{"formula": "ordered Hg₀.₆Zn₀.₄Te", "sg": "C2", "xc": "DFT (PBEsol)", "remark": "without LO-TO splitting", "maximum zone-center phonon frequency (no LO-TO splitting) [cm^-1]": 178}